{"compound": "rhombohedral In5P3As2", "space_group": "R3m", "system": "(11-20) surface plane, 8.4-Å-thick slab", "method": "DFT-PBEsol", "electron affinity [eV]": 4.01}
{"compound": "hexagonal Mg7Ti", "space_group": "P-6m2", "system": "silver incorporated on the magnesium sublattice (Ag_Mg) (site 1 of 3), 1 out of 21", "method": "BLYP", "remark": "doubtful: it includes the strain energy of another functional's geometry", "energy of substitution [eV]": -0.40}
{"compound": "GeHfO4", "space_group": "F-43m", "method": "DFT-HSE06", "computed width of the largest electronic gap close to E_F [eV]": 6.157, "computed energy gap between occupied and unoccupied states [eV]": 6.157}
{"compound": "orthorhombic LiNb2O5", "space_group": "Pmmn", "method": "DFT-PBEsol", "E_form [eV per atom]": -2.54}
{"compound": "CsCl-type potassium chloride", "system": "(110) surface plane, 15.9-Å-thick slab", "method": "DFT (LDA)", "electron affinity [eV]": 1.62, "measured": "KCl (Fm-3m): electron affinity = 0.4 eV"}
{"compound": "trigonal Ta4CrW3N8", "space_group": "P3m1", "method": "PET-OMat-S (machine-learned potential)", "atomic volume [Å³/atom]": 10.5}
{"compound": "β-brass (CuZn)", "space_group": "Pm-3m", "method": "DFT-PBE", "a-axis lattice constant [angstrom]": 2.959, "calculated density [g/cm3]": 8.261, "mean distance to the closest neighbouring atom [angstrom]": 2.563, "smallest interatomic separation [angstrom]": 2.563, "measured": "a = 2.94 Å (β', B2, phase below 450 °C), density = 8.32 g/cm³ (zhanghengite, calculated from X-ray cell)"}
{"compound": "orthorhombic Ti2N2O", "space_group": "Cmc2_1", "system": "(010) surface plane, 9.0-Å-thick slab", "method": "DFT-PBEsol", "mean distance to the closest neighbouring atom [angstrom]": 1.810, "slab thickness between the outermost nuclei [angstrom]": 8.722, "smallest interatomic separation [angstrom]": 1.750}
{"compound": "A-type gadolinium oxide", "system": "(0001) surface plane, 11.9-Å-thick slab", "method": "rigid-ion Morse (force field)", "surface energy γ [J/m^2]": 0.55}
{"compound": "fcc lanthanum", "space_group": "Fm-3m", "system": "(111) surface plane, 11.8-Å-thick slab", "method": "SevenNet-0 (machine-learned potential)", "surface energy γ [J/m^2]": 0.36}
{"compound": "trigonal W2S3Se", "space_group": "P3m1", "system": "neutral tungsten vacancy (V_W) (next to 6 S), biaxially strained by +1% in the (0001) plane, cell of 24 atoms", "method": "PBE+D3(BJ)", "remark": "doubtful: the moment doesn't fit the electron count, so bands are partly filled on this k-mesh", "total magnetization of the cell [Bohr magnetons]": 0.687, "largest local magnetic moment (spin contribution) [Bohr magnetons]": 0.078}
{"compound": "ZnSn2O5", "space_group": "Cmcm", "system": "(001) surface, 15.4 Å film", "method": "DFT-PBEsol", "electron affinity [eV]": 5.74}
{"compound": "rhombohedral Mg2HgZn2Te5", "space_group": "R3m", "method": "PET-OMat-S (machine-learned potential)", "elastic constant C44 [GPa]": 13.04}
{"compound": "monoclinic cadmium pyrovanadate", "space_group": "C2/m", "method": "PET-OMat-S (machine-learned potential)", "bulk modulus K [GPa]": 81}
{"compound": "ZrGe2", "space_group": "Cmcm", "system": "(001) surface, 5.7 Å film", "method": "DFT-PBE", "work function φ [eV]": 3.91}
{"compound": "FeB-type TiSi", "space_group": "Pnma", "system": "neutral Ti vacancy, 32-atom cell", "method": "DFT-r2SCAN", "electronic density of states near the Fermi level (within about 0.4 eV) [states/eV per atom]": 0.456}
{"compound": "trigonal Ta3Nb2CrN6", "space_group": "P3", "method": "DFT-PBEsol", "magnetic moment per atom [μB per atom]": 0.10}
{"compound": "monoclinic Ge4S3Se5", "space_group": "C2", "system": "(100) surface plane, 10.2-Å-thick slab", "method": "HSE06@PBE", "electron affinity [eV]": 4.09}
{"compound": "In16Se11S", "space_group": "Pm", "method": "DFT (LDA)", "atomic volume [Å³/atom]": 25.9}
{"compound": "ScAlSe3", "space_group": "P3m1", "system": "sheet, 1 layer", "method": "r2SCAN+D3(BJ)", "cleavage energy E_cl [J/m^2]": 0.40}
{"compound": "Ge5Si", "space_group": "Cm", "system": "B substituting for Ge (next to 2 Ge and 2 Si), under +1% of biaxial strain in the (001) plane, 1 in 25", "method": "DFT-PBE", "remark": "doubtful: it includes the strain energy of another functional's geometry", "energy of substitution [eV]": 0.78}
{"compound": "LaLuTaNbO8", "space_group": "P2", "method": "DFT-PBEsol", "low-frequency dielectric constant": 19.4}
{"compound": "monoclinic GeSi2", "space_group": "C2/m", "system": "(100) surface plane, slab thickness 11.7 Å, H-passivated", "method": "DFT-HSE06", "IP [eV]": 4.99}
{"compound": "monoclinic Na8Ti3SnO12", "space_group": "C2", "method": "r2SCAN+D3(BJ)", "computed band-gap energy [eV]": 3.49}